Computed values

1. rhombohedral K2TaNbO6 (space group R3m): GGA-PBEsol (remark: doubtful: it includes the strain energy of another functional's geometry) formation energy -2.7 eV per atom